Computed values

rev-vdW-DF2//r2SCAN+rVV10 predicts that the reaction Ru(tmm)(CO)3 → C7H5O3Ru* + H* (by C-H scission; Ru(tmm)(CO)3 = tricarbonyl(trimethylenemethane)ruthenium) at a full inhibitor layer of methanesulfonic acid (bound by MeSO3H → CH3SO3* + ½ H2; 5.7 per nm²) on bare Ru(0001) (1.57 nm² cell) (remark: not checked against measurements; includes a rearrangement of the surface; the inhibitors move aside, over an unknown barrier) has an energy of the adsorbed products relative to the separated reactants of 2.12 eV.
optB88-vdW//rev-vdW-DF2 predicts that CH$_3$NH* → CH$_3$* + NH* on Mo(110) (remark: not checked against measurements) has a ΔE$_r$ (each adsorbed species calculated separately) of -1.26 eV.